DFT results

## ZnCl* dissociation to Zn* and Cl* on the Ir(111) surface
rev-vdW-DF2 results
Zn–Cl distance in the transition state, breaking bond: 3.80 Å
imaginary frequency of the transition state (magnitude, rigid slab): 55 cm^-1
net adsorbate charge at the transition state from Bader analysis: 0.03 e
ZPE correction to the forward barrier: -0.01 eV